Simulation summary

| formula | space group | system | functional | remark | WF [eV] |
|---|---|---|---|---|---|
| Sr3AgIn | - | (001) film, about 11 Å thick ({110} on the underlying tetragonal axes), with Tl for the outermost In | r2SCAN | - | 2.9 |
| Sc4IrCu2Zn intermetallic | R-3m | (10-10) face, 4.0 Å film | N12 | - | 2.9 |
| Ta2WS5Se | Cm | 2D form, 2 layers | r2SCAN+rVV10 | doubtful | 5.9 |
| D019 trinickel aluminide (0001) surface | - | 8.1 Å film | HSE06 | doubtful | 4.5 |